Calculated properties

With r2SCAN meta-GGA, we obtain for a Ga atom (bonded to 5 O at 1.87 to 2.14 Å) in a-InGaO (In:Ga = 1:2) (sample 7, generated by quenching, no defect introduced) (remark: such values missed their lab check; a learned potential made the glass) a nuclear quadrupole coupling constant C_Q of ⁷¹Ga of 16.9 MHz and a quadrupolar asymmetry parameter η_Q of 0.84.
Calculations on a Ga atom (bonded to 5 O; 3.62 Å from the defect) (the lower in coupling of 2 such) at an O vacancy (charge 0; the missing O was bonded to 1 In and 2 Ga; nearest metals In at 1.3 Å, Ga at 1.8 Å, Ga at 2.4 Å, In at 3.3 Å and Zn at 3.5 Å) in a-InGaZnO (In:Ga:Zn = 2:3:1) with LAK on r2SCAN geometries (remark: such values missed their lab check; a learned potential made the glass) yield a nuclear quadrupole coupling constant C_Q of ⁷¹Ga of -10.7 MHz.
With r2SCAN meta-GGA, we obtain for a Ga atom (bonded to 4 O at 1.82 to 1.90 Å) in a-InGaZnO (In:Ga:Zn = 1:4:1) (sample 8, generated by quenching, no defect introduced) (remark: such values missed their lab check; a learned potential made the glass) a nuclear quadrupole coupling constant C_Q of ⁷¹Ga of -17.1 MHz and a quadrupolar asymmetry parameter η_Q of 0.48.
With HSE06 on r2SCAN geometries, we obtain for a Ga atom (bonded to 4 O at 1.81 to 1.87 Å) (the lower in coupling of 2 such) in amorphous Ga-Zn oxide (Ga:Zn = 1:2) (defect-free, quenched sample 5) (remark: such values missed their lab check; a learned potential made the glass) a nuclear quadrupole coupling constant C_Q of ⁷¹Ga of -11.9 MHz.
Calculations on a Ga atom (bonded to 4 O; 3.24 Å from the defect) at interstitial H (charge -1; as H on metal; nearest metals Ga at 1.5 Å, Ga at 2.7 Å, Ga at 2.8 Å, Ga at 3.2 Å and Zn at 3.3 Å) in InGaZnO4 in a low-density amorphous state at 5.53 g/cm³ with LAK on r2SCAN geometries (remark: such values missed their lab check; a learned potential made the glass; usually not the lowest form at this charge; includes a lasting rearrangement of the glass) yield a nuclear quadrupole coupling constant C_Q of ⁷¹Ga of 16.8 MHz.
With LAK on r2SCAN geometries, we obtain for a Ga atom (bonded to 5 O; 3.25 Å from the defect) at an O vacancy (charge 0; the missing O was bonded to 3 Ga; nearest metals Ga at 1.7 Å, Ga at 1.7 Å, Ga at 2.1 Å, Ga at 3.1 Å and Ga at 3.2 Å) in amorphous Ga2O3 (remark: such values missed their lab check; a learned potential made the glass) a nuclear quadrupole coupling constant C_Q of ⁷¹Ga of 17.9 MHz.
Calculations on a Ga atom (bonded to 4 O; to 5 O without the defect; 2.22 Å from the defect) at an O vacancy (charge +2; the missing O was bonded to 2 In and 2 Ga; nearest metals Ga at 1.7 Å, Ga at 2.2 Å, In at 2.5 Å, In at 2.9 Å and Ga at 3.1 Å) in a-InGaO (In:Ga = 1:5) with LAK on r2SCAN geometries (remark: such values missed their lab check; a learned potential made the glass; includes a lasting rearrangement of the glass) yield a nuclear quadrupole coupling constant C_Q of ⁷¹Ga of 16.5 MHz.
Calculations on a Ga atom (bonded to 4 O; 3.74 Å from the defect) at interstitial H (charge +1; as a hydroxyl; nearest metals Zn at 2.4 Å, Zn at 2.5 Å, Ga at 2.6 Å, Zn at 2.7 Å and Ga at 3.0 Å) in a-GaZnO (Ga:Zn = 2:1) with r2SCAN meta-GGA (remark: such values missed their lab check; a learned potential made the glass; includes a lasting rearrangement of the glass) yield a nuclear quadrupole coupling constant C_Q of ⁷¹Ga of 15.5 MHz and a quadrupolar asymmetry parameter η_Q of 0.00.
With HSE06 on r2SCAN geometries, we obtain for a Ga atom (neighbours O at 1.85, 1.85 and 1.85 Å; H at 1.62 Å; nearest metal In at 2.98 Å; 1.62 Å from the defect) at an O vacancy holding one H (charge +1; as H on metal; the missing O was bonded to 2 Ga and 1 Zn; nearest metals Ga at 1.7 Å, Zn at 2.1 Å, Ga at 2.4 Å, Zn at 3.5 Å and Zn at 3.6 Å) in a-InGaZnO (In:Ga:Zn = 1:1:2) (remark: such values missed their lab check; a learned potential made the glass) a nuclear quadrupole coupling constant C_Q of ⁷¹Ga of -11.9 MHz and a quadrupolar asymmetry parameter η_Q of 0.64.
With HSE06 on r2SCAN geometries, we obtain for a Ga atom (bonded to 4 O; 3.79 Å from the defect) at an O vacancy holding one H (charge +1; as H on metal; the missing O was bonded to 1 Ga and 3 Zn; nearest metals Ga at 1.7 Å, Zn at 2.0 Å, Zn at 2.3 Å, Zn at 2.4 Å and Zn at 3.4 Å) in a-GaZnO (Ga:Zn = 1:5) (remark: such values missed their lab check; a learned potential made the glass) a nuclear quadrupole coupling constant C_Q of ⁷¹Ga of 16.2 MHz.
With LAK on r2SCAN geometries, we obtain for a Ga atom (bonded to 4 O; 3.82 Å from the defect) (the lower in coupling of 2 such) at interstitial H (charge -1; as a hydroxyl; nearest metals Ga at 2.6 Å, Ga at 2.7 Å, In at 2.7 Å, In at 2.8 Å and In at 3.2 Å) in amorphous In-Ga-Zn oxide (In:Ga:Zn = 3:1:1) (remark: such values missed their lab check; a learned potential made the glass; metals trap two of the electrons, and in HSE06 such forms are almost never as stable as charge +1; the sign means little, as η is near 1) a nuclear quadrupole coupling constant C_Q of ⁷¹Ga of -22.3 MHz.
With r2SCAN meta-GGA, we obtain for a Ga atom (with a share of the trapped electrons; neighbours O at 1.86, 1.87 and 1.92 Å; nearest metal Ga at 2.63 Å; 1.62 Å from the defect) at an O vacancy (charge 0; the missing O was bonded to 2 Ga and 1 Zn; nearest metals Ga at 1.5 Å, Ga at 1.6 Å, Zn at 2.3 Å, Zn at 3.3 Å and Ga at 3.6 Å) in amorphous Ga-Zn oxide (Ga:Zn = 1:1) (remark: such values missed their lab check; a learned potential made the glass) a nuclear quadrupole coupling constant C_Q of ⁷¹Ga of 17.1 MHz and a quadrupolar asymmetry parameter η_Q of 0.54.
With LAK on r2SCAN geometries, we obtain for a Ga atom (bonded to 5 O; 2.52 Å from the defect) at interstitial H (charge -1; as a hydroxyl; nearest metals Ga at 2.5 Å, Ga at 2.5 Å, Ga at 2.8 Å, In at 2.8 Å and In at 3.0 Å) in a-InGaZnO (In:Ga:Zn = 1:2:1) (remark: such values missed their lab check; a learned potential made the glass; it may ionize in a larger cell; metals trap two of the electrons, and in HSE06 such forms are almost never as stable as charge +1; includes a lasting rearrangement of the glass) a nuclear quadrupole coupling constant C_Q of ⁷¹Ga of 23.8 MHz.
Calculations on a Ga atom (bonded to 4 O; to 5 O without the defect; 2.88 Å from the defect) at an O vacancy holding two H (charge +2; as one H on metal and a hydroxyl; the missing O was bonded to 3 In and 1 Zn; nearest metals Zn at 1.9 Å, In at 2.1 Å, In at 2.2 Å, Ga at 3.7 Å and In at 3.8 Å) in a-InGaZnO (In:Ga:Zn = 2:1:2) with HSE06 on r2SCAN geometries (remark: such values missed their lab check; a learned potential made the glass) yield a nuclear quadrupole coupling constant C_Q of ⁷¹Ga of 22.9 MHz.
Calculations on a Ga atom (neighbours O at 1.81, 1.85, 1.87 and 1.88 Å; nearest metal Ga at 2.79 Å; 3.96 Å from the defect) at an O vacancy (charge +2; the missing O was bonded to 1 In and 2 Ga; nearest metals In at 2.2 Å, Ga at 2.4 Å, Ga at 2.8 Å, Ga at 2.9 Å and Zn at 3.0 Å) in a-InGaZnO (In:Ga:Zn = 1:3:2) with HSE06 on r2SCAN geometries (remark: such values missed their lab check; a learned potential made the glass) yield a nuclear quadrupole coupling constant C_Q of ⁷¹Ga of -23.7 MHz and a quadrupolar asymmetry parameter η_Q of 0.26.
With HSE06 on r2SCAN geometries, we obtain for a Ga atom (bonded to 4 O at 1.82 to 1.92 Å) in a-GaZnO (Ga:Zn = 5:1) (sample 7, generated by quenching, no defect introduced) (remark: such values missed their lab check; a learned potential made the glass) a nuclear quadrupole coupling constant C_Q of ⁷¹Ga of 19.0 MHz.
With HSE06 on r2SCAN geometries, we obtain for a Ga atom (with a share of the trapped electrons; neighbours O at 1.83, 1.86 and 1.91 Å; nearest metal In at 2.64 Å; 3.37 Å from the defect) at interstitial H (charge -1; as a hydroxyl; nearest metals In at 2.6 Å, In at 2.8 Å, In at 2.8 Å, In at 2.8 Å and Ga at 2.8 Å) in amorphous In-Ga oxide (In:Ga = 2:1) (remark: such values missed their lab check; a learned potential made the glass; metals trap two of the electrons, and in HSE06 such forms are almost never as stable as charge +1; includes a lasting rearrangement of the glass; the sign means little, as η is near 1) a nuclear quadrupole coupling constant C_Q of ⁷¹Ga of 16.6 MHz and a quadrupolar asymmetry parameter η_Q of 0.92.
With r2SCAN meta-GGA, we obtain for a Ga atom (bonded to 4 O; 2.86 Å from the defect) at interstitial H (charge -1; as H on metal; nearest metals Zn at 1.7 Å, Zn at 1.7 Å, Ga at 2.9 Å, Zn at 3.1 Å and Ga at 3.4 Å) in amorphous In-Ga-Zn oxide (In:Ga:Zn = 1:3:6) (remark: such values missed their lab check; a learned potential made the glass; usually not the lowest form at this charge) a nuclear quadrupole coupling constant C_Q of ⁷¹Ga of -26.5 MHz and a quadrupolar asymmetry parameter η_Q of 0.43.
Calculations on a Ga atom (bonded to 4 O; 3.17 Å from the defect) at an O vacancy (charge +2; the missing O was bonded to 2 In and 2 Ga; nearest metals Ga at 2.0 Å, Ga at 2.1 Å, In at 2.4 Å, In at 2.5 Å and Ga at 3.2 Å) in a-InGaO (In:Ga = 1:1) with r2SCAN meta-GGA (remark: such values missed their lab check; a learned potential made the glass) yield a nuclear quadrupole coupling constant C_Q of ⁷¹Ga of 12.6 MHz and a quadrupolar asymmetry parameter η_Q of 0.53.
Calculations on a Ga atom (neighbours O at 1.83, 1.85 and 1.87 Å; H at 1.61 Å; nearest metal Zn at 2.97 Å; 1.61 Å from the defect) at an O vacancy holding one H (charge -1; as H on metal; the missing O was bonded to 1 In, 1 Ga and 2 Zn; nearest metals Ga at 1.9 Å, Zn at 2.1 Å, In at 2.4 Å, Zn at 2.6 Å and In at 3.3 Å) in a-InGaZnO (In:Ga:Zn = 1:1:4) with HSE06 on r2SCAN geometries (remark: such values missed their lab check; a learned potential made the glass; it may ionize in a larger cell; metals trap two of the electrons, and in HSE06 such forms are almost never as stable as charge +1; the sign means little, as η is near 1) yield a nuclear quadrupole coupling constant C_Q of ⁷¹Ga of -7.5 MHz and a quadrupolar asymmetry parameter η_Q of 0.95.